compound; symmetry; system; theory; remark; result
TiSi2O6 (amorphous); -; one Xe atom, at one cell's lowest site, centred 2.59 Å from the nearest atom of the undisturbed glass, closest contact Xe to O 2.99 Å; PBE0-D3(BJ) on r2SCAN+rVV10 geometries; "not checked against measurements; a learned potential made the glass; bonds of the glass change; counted from a lower form of the glass"; dissolution energy (referenced to the free gas, negative if favorable) 0.46 eV
extra Sn atom in amorphous SiO2 with one OH group per six Si; -; charge 0, mean over cells' lowest sites; r2SCAN+rVV10 on r2SCAN geometries; "not checked against measurements; the glass is a bond-switching model"; "solution energy with bulk tin as the reference state 0.82 eV; solution energy with a gas-phase Sn atom as reference -2.57 eV"
one extra Co atom in phosphosilicate glass whose P:Si atomic ratio is 1:8; -; charge 0, mean over cells' lowest sites; HSE06 on r2SCAN geometries; "not checked against measurements; the glass is a bond-switching model"; solution energy with a gas-phase Co atom as reference -1.67 eV
W2C; P-31m; Fe on W's site; r2SCAN; not checked against measurements; dissolution energy of Fe with elemental bulk Fe and W as reference states 0.48 eV
VN; P-6m2; rhodium substitutional on vanadium (Rh_V), rich limits set by the pure elements or spontaneous vacancies, ignoring other compounds; RPBE on r2SCAN geometries; not checked against measurements; "dissolution energy of Rh from bulk Rh (V-rich) 4.32 eV; dissolution energy of Rh from bulk Rh (N-rich) 2.37 eV"
Ni3Si; Pm-3m; platinum substitutional on silicon (PtSi), rich limits set by the pure elements or spontaneous vacancies, ignoring other compounds; PBEsol on r2SCAN geometries; not checked against measurements; "dissolution energy of Pt from bulk Pt (Ni-rich) 0.77 eV; dissolution energy of Pt from bulk Pt (Si-rich) 2.89 eV"
NiSi2; Fm-3m; vanadium substitutional on silicon, rich limits set by the pure elements or spontaneous vacancies, ignoring other compounds; r2SCAN; not checked against measurements; "dissolution energy of V from bulk V (Ni-rich) -0.21 eV; dissolution energy of V from bulk V (Si-rich) -0.04 eV"
AlTiN2; I41/amd; tantalum substitutional on aluminum (TaAl), an ordered alloy; r2SCAN; not checked against measurements; dissolution energy of Ta with elemental bulk Ta and Al as reference states 0.00 eV
interstitial Ta in amorphous Ru50Ti50; -; relaxed from the largest voids, mean over sites; PBEsol on r2SCAN geometries; "not checked against measurements; a learned potential made the glass"; "solution energy with bulk tantalum as the reference state 0.60 eV; E_sol(TS) of the lowest-barrier hop, ref. bulk Ta 1.70 eV"
AlTi2C; P63/mmc; tungsten substitutional on aluminum (WAl); optB86b-vdW on r2SCAN geometries; not checked against measurements; dissolution energy of W with elemental bulk W and Al as reference states 2.41 eV
Mo3Al; Pm-3n; Bi on Mo's site; optB86b-vdW on r2SCAN geometries; not checked against measurements; dissolution energy of Bi with elemental bulk Bi and Mo as reference states 3.99 eV
MoSi2; I4/mmm; cadmium substitutional on molybdenum (CdMo); RPBE on r2SCAN geometries; "not checked against measurements; may not be converged with the cell's size"; dissolution energy of Cd with elemental bulk Cd and Mo as reference states 4.86 eV